Computed values

RPBE at r²SCAN's lattice gives a vacancy of Zn next to interstitial H in ZnTe (F-43m) (charge -1, C3v symmetry) a d(H–Te) at the defect (64-atom host supercell, 1 k-point) of 1.690 Å.